DFT results

According to r2SCAN, LaPd2Sn (P63/mmc) has a main component V_zz of the EFG tensor at La of -6.79 ×10²¹ V/m², a η_Q(La) of 0.00, a magnitude of C_Q(La) of 33.8 MHz, a La NQR frequency ν_NQR (highest line) of 7.25 MHz, a main component V_zz of the EFG tensor at Pd of 8.58 ×10²¹ V/m² and a η_Q(Pd) of 0.00.
At the r2SCAN level, K2NaV5O14·5H2O (P-1) shows a main component V_zz of the EFG tensor at Na of -0.77 ×10²¹ V/m², a η_Q(Na) of 0.17, a magnitude of C_Q(Na) of 1.94 MHz and a Na NQR frequency ν_NQR (highest line) of 0.976 MHz.